Computed values

With r²SCAN, we obtain for LaNi5Cu7 (Imm2, #44) a lightness in the CIE L*a*b* color space of 80, an a* value of 1, a CIE b* of 1 and a CIE 1976 a,b chroma of 2.
With r²SCAN, we obtain for La2MgPd3Sb4 (P-4m2, #115) a lightness in the CIE L*a*b* color space of 74, an a* value of 0.00, a CIE b* of -1 and a CIE 1976 a,b chroma of 1.
With r²SCAN, we obtain for LaY2Pd9 (P4/mmm, #123) a lightness in the CIE L*a*b* color space of 75, an a* value of -1, a CIE b* of -7 and a CIE 1976 a,b chroma of 7.
Calculations on Pt7InP2 (I4/mmm, #139) with r²SCAN yield a lightness in the CIE L*a*b* color space of 80, an a* value of -1, a CIE b* of 3 and a CIE 1976 a,b chroma of 4.
Calculations on Sc12Ni5Ga (Immm, #71) with r²SCAN yield a lightness in the CIE L*a*b* color space of 78, an a* value of -1, a CIE b* of 5 and a CIE 1976 a,b chroma of 5.
Calculations on Ti3Ni12Sb (P4/mmm, #123) with r²SCAN yield a lightness in the CIE L*a*b* color space of 83, an a* value of 2, a CIE b* of -1 and a CIE 1976 a,b chroma of 2.
Calculations on Ag2InSiTe4 (Fmm2, #42) with r²SCAN+rVV10 yield a lightness in the CIE L*a*b* color space of 59, an a* value of 1, a CIE b* of -6 and a CIE 1976 a,b chroma of 6.
With r²SCAN, we obtain for DyNiSb2 (P4/nmm) a lightness in the CIE L*a*b* color space of 72, an a* value of 6, a CIE b* of -9 and a CIE 1976 a,b chroma of 11.
Calculations on MgPtGa (P6_3/mmc, #194) with r²SCAN yield a lightness in the CIE L*a*b* color space of 87, an a* value of -5, a CIE b* of 23 and a CIE 1976 a,b chroma of 23.
With r²SCAN, we obtain for Th2Ni4ZnSi3 (P-4m2, #115) a lightness in the CIE L*a*b* color space of 76, an a* value of 0.00, a CIE b* of 1 and a CIE 1976 a,b chroma of 1.
Calculations on Nb5PdAu4 (P4/mmm, #123) with r²SCAN yield a lightness in the CIE L*a*b* color space of 80, an a* value of 1, a CIE b* of 6 and a CIE 1976 a,b chroma of 7.
With r²SCAN, we obtain for HfTaFe2 (P4/mmm, #123) a lightness in the CIE L*a*b* color space of 77, an a* value of 2, a CIE b* of 0.00 and a CIE 1976 a,b chroma of 2.
With r²SCAN, we obtain for TaPdGa (I4mm) a lightness in the CIE L*a*b* color space of 77, an a* value of -2, a CIE b* of 3 and a CIE 1976 a,b chroma of 3.
Calculations on NiCuZnGa (P4mm, #99) with r²SCAN yield a lightness in the CIE L*a*b* color space of 73, an a* value of 7, a CIE b* of 1 and a CIE 1976 a,b chroma of 7.
With r²SCAN, we obtain for Cu3Ag4 (I4/mmm, #139) a lightness in the CIE L*a*b* color space of 91, an a* value of 4, a CIE b* of 10 and a CIE 1976 a,b chroma of 11.
With r²SCAN, we obtain for BaAu6Sn4 (P-6, #174) a lightness in the CIE L*a*b* color space of 85, an a* value of 0.00, a CIE b* of 6 and a CIE 1976 a,b chroma of 6.